compound; symmetry; system; functional; average volume per atom [A^3/atom]
BaSrZr2O6; Amm2; -2% biaxial strain in the (100) plane; DFT-PBEsol; 14.0
trigonal Ga2AlIn3As3Sb3; No. 157; -; PET-MAD-S 1.6 (machine-learned potential); 28.8